{"formula": "C4Hf5N", "sg": "Immm", "case": "(010) surface, 4.6-Å-thick slab", "xc": "r2SCAN", "γ_surf [J m-2]": 1.98}